## KBa2P (space group R3m)
HSE06 results
calculated band gap: 0.0 eV